Computed values

- ZrIn2Ga [I4/mmm, #139]: HSE lowest optical phonon frequency at Γ (imaginary shown as negative) 88.46 cm^-1
- Na2YAsO4 [P2/m, #10]: vdW-DF2 aggregate shear-wave velocity V_S 3.522 km/s, θ_D^el 484.9 K
- PdAl4Si [R-3m, #166]: HSE calculated band gap E_g 0.00 eV
- Sr2ZnO3 [Immm, #71]: BEEF-vdW atomic volume 15.7 A^3/atom